r2SCAN+rVV10 run on tetragonal Ga4SnSb2Se (I-42m) finished: electron mass m* in the basal (ab) plane = 0.057 m0, conduction-band effective mass along c = 0.047 m0